DFT results

formula  symmetry  case  functional  remark  solute–vacancy binding energy (positive = attractive) [eV]
Ta2AlC  P63/mmc, No. 194  vacancy-mediated Ca diffusion, initial configuration Ca on Al site plus V(Al), ground-state pair has Ca shifted to the Ta site  r2SCAN  not checked against measurements; the host rearranges differently round the pair and the lone vacancy  0.16